Compound, Symmetry, Case, Theory, Remark, Result
single Fe adatom on a free-standing pristine 1T-SnS2 monolayer, -, -, RPBE on r2SCAN+rVV10 geometries, not checked against measurements; assumes that the spin changes freely, barrier to pass through the sheet from where it lands 1.84 eV
amorphous AlF3, -, "reaction Al* + 3 F* + 2 H(Me2amd)(g) → Al vacancy + AlF(Me2amd)2(g) + 2 HF(g) (Me2amd = N,N'-dimethylacetamidinate) at a top Al atom (originally bonded to 5 F), 1.39 nm² cell", ωB97M-V//r2SCAN+rVV10, r2SCAN+rVV10 missed its lab check on which materials etch; one site of one small amorphous model, overall reaction energy per atom removed 4.42 eV
an isolated pair of neutral He and O atoms, -, "lowest electronic state found, relative to the separate atoms", scalar-relativistic MP2, not checked against measurements, interaction energy (1.2 Å apart) 2.732 eV; interaction energy (1.3 Å apart) 2.437 eV; interaction energy (1.4 Å apart) 1.667 eV; interaction energy (1.5 Å apart) 1.128 eV; interaction energy (1.6 Å apart) 0.756 eV; interaction energy (1.8 Å apart) 0.329 eV
dissociative electron attachment to gas-phase Pt(CO)2(PF3) forming PF3⁻ and Pt(CO)2, -, -, r2SCAN-D4//ωB97X-D3(BJ), not checked against measurements, thermochemical threshold energy at 0 K 1.37 eV
O vacancy near the Al2O3/As-terminated In0.5Ga0.5As(001) interface, -, "1.0 Å into the amorphous Al2O3 from interface 1, the upper As-terminated (001) face of In0.5Ga0.5As against Al2O3, at a site bonded to 3 Al, Fermi level at the VBM of In0.5Ga0.5As, against O2 molecules", HSE, one site in one model; includes a wider rearrangement of the stack; not converged with the cell's size; not checked against measurements, formation energy (charge 0) 4.76 eV
the gas-phase dissociative electron attachment e⁻ + SiH2(nBu) → SiH(nBu)⁻ + H, -, -, ωB97M-V//ωB97X-D3(BJ), not checked against measurements, thermochemical threshold energy at 0 K 2.07 eV
cubic Y2O3, Ia-3, "Cu on Y's site, on the 8a site with 6 O neighbours at a mean 2.28 Å, with the pure elements as reservoirs", rev-vdW-DF2 with HSE06 band edges, not checked against measurements, formation energy with Fermi level in mid gap 8.88 eV; most stable charge with Fermi level in mid gap -1 e
reaction [TiO(H2O)5]²⁺ + C6H6O2 ⇌ [Ti(C6H5O2)(OH)(H2O)4]²⁺ + H2O in aqueous solution, -, "ligand, in any protonation state: catecholate", PBE0-D3(BJ)/SMD//B3LYP-D4 with 12 explicit outer waters, "not checked against measurements, and ωB97M-V/SMD's mean absolute error on binding constants is 1.8 log units", log10 of the equilibrium constant at 25 °C -1.3
gaseous Nb(SH)3, -, name: tris(sulfanyl)niobium, B2GP-PLYP-D3(BJ)//ωB97X-D3(BJ), not checked against measurements, anion vertical detachment energy (the anion is rearranged) 2.25 eV
amorphous phase of In-Ga-Zn-O with 3:1:1 cation stoichiometry, -, "mean spectrum of 8 random O atoms, defect-free, melt-quenched sample 1, broadened by 1 eV, energy scale aligned to the experimental peak of ZnO", r2SCAN with half a core hole, not checked against measurements; a learned potential made the glass, peak cross-section of the O K-edge absorption (1st of 3 peaks) 0.94 Mb; peak cross-section of the O K-edge absorption (2nd of 3 peaks) 0.89 Mb; peak cross-section of the O K-edge absorption (3rd of 3 peaks) 0.40 Mb
isolated neutral Ti–Mo atom pair, -, lowest unrestricted SCF solution located, scalar-relativistic ωB97M-V, unlike r2SCAN's, net number of unpaired spins (0.45 Å apart) 0.00
formation of [Al(C4H5NO4)(H2O)3]⁺ from [Al(H2O)6]³⁺ and C4H5NO4²⁻ in aqueous solution with release of 3 H2O, -, "ligand, in any protonation state: iminodiacetate", ωB97M-V/SMD//B3LYP-D4 with 12 explicit outer waters plus a DLPNO-CCSD(T) correction found without them, the same calculation in ωB97M-V/SMD missed its lab check; the method's mean absolute error on like measurements is 2.3 log units; a structure keeps a stray imaginary mode, log10 of the binding constant at 25 °C 15.5